With PET-OMat-S (machine-learned potential), we obtain for tetragonal MgAuZn₂ intermetallic (space group I4̄m2) a V/N of 17 Å^3/atom.
Calculations on NiPtPd8Bi2 (space group C2/m) (at 3 GPa) with DFT-PBEsol (remark: without LO-TO splitting) yield a highest phonon wavenumber at q = 0 (without LO–TO splitting) of 211 cm⁻¹.